formula; symmetry; system; method; remark; result
willemite-II Si3N4; I-43d; +1.12% shear strain between [001] and [110]; DFT-PBE; -; "strain-induced change in total energy 0.804 meV per atom; σ_shear 2.353 GPa"
lithium sodium copper selenide LiNa₂CuSe₂; P-6m2, #187; -0.5% (0001) biaxial strain; PW91; -; "strain-induced change in total energy 0.356 meV per atom; direction-averaged in-plane stress σ_ip (positive for tension) -0.562 GPa"
cubic caesium silver antimony chloride; -; -1% uniaxial deformation along [001]; DFT-PBE; -; "strain-induced change in total energy 0.239 meV per atom; uniaxial stress (tension positive) -0.237 GPa"
scandium gallium oxide ScGa₃O₆; Cm, #8; +1.6% (001) biaxial strain; PET-OMat-S (machine-learned potential); -; "strain-induced change in total energy -4.968 meV per atom; direction-averaged in-plane stress σ_ip (positive for tension) -1.774 GPa"
TlGaSe₂ (thallium gallium selenide); I222, #23; +1% uniaxial deformation along [010]; PET-OMat-S (machine-learned potential); -; "strain-induced change in total energy 0.250 meV per atom; uniaxial stress (tension positive) 0.284 GPa"
B20 cobalt monosilicide; -; [001]–[110] shear strain: +4.5%; MACE-MPA-0+D3(BJ) (machine-learned potential); -; "strain-induced change in total energy 9.744 meV per atom; σ_shear 6.580 GPa"
magnesium mercury indium sulfide MgHgIn₄S₈; F-43m, #216; +1.5% (110) biaxial strain; MACE-MPA-0 (machine-learned potential); -; "strain-induced change in total energy 3.356 meV per atom; direction-averaged in-plane stress σ_ip (positive for tension) 1.521 GPa"
Na₃LiCl₃I; R3m, #160; -1% (0001) biaxial strain; DFT (LDA); -; "strain-induced change in total energy 0.694 meV per atom; direction-averaged in-plane stress σ_ip (positive for tension) -0.521 GPa"
SnGeS₃Se; P1, #1; +3% biaxial strain in (001), no Poisson relaxation; DFT-PBEsol; -; "strain-induced change in total energy 3.624 meV per atom; direction-averaged in-plane stress σ_ip (positive for tension) 0.769 GPa"
Sc₂GeSiO₇; Cm, #8; -1.6% (001) biaxial strain; DFT-PBE; doubtful: it includes the strain energy of another functional's geometry; strain-induced change in total energy 10.03 meV per atom
Sr₂MgWO₆ (strontium magnesium tungstate); Fm-3m, #225; +2.4% (001) biaxial strain; PET-MAD-S 1.6 (machine-learned potential); -; "strain-induced change in total energy 11.65 meV per atom; direction-averaged in-plane stress σ_ip (positive for tension) 6.031 GPa"
Nb₄CN₃; P-3m1, #164; -2.4% (11-20) biaxial strain; PET-MAD-S 1.6 (machine-learned potential); -; "strain-induced change in total energy 23.12 meV per atom; direction-averaged in-plane stress σ_ip (positive for tension) -14.51 GPa"
gallium aluminum oxide GaAl₃O₆; R3, #146; +1.6% (0001) biaxial strain; CHGNet 0.3.0 (machine-learned potential); -; "strain-induced change in total energy 6.038 meV per atom; direction-averaged in-plane stress σ_ip (positive for tension) 6.585 GPa"
barium cadmium arsenide Ba₃Cd₂As₄; C2/m, #12; -2.4% uniaxial deformation along [010]; PET-MAD-S 1.6+D3(BJ) (machine-learned potential); -; "strain-induced change in total energy 3.345 meV per atom; uniaxial stress (tension positive) -1.520 GPa"
double perovskite LiLa₂TaO₆; -; +1% (001) biaxial strain; DFT-PBEsol; -; "strain-induced change in total energy 1.079 meV per atom; direction-averaged in-plane stress σ_ip (positive for tension) 1.567 GPa"
beta-quartz silicon(IV) oxide; -; -2.4% (11-20) biaxial strain; Vashishta (force field); -; "strain-induced change in total energy 4.758 meV per atom; direction-averaged in-plane stress σ_ip (positive for tension) -2.419 GPa"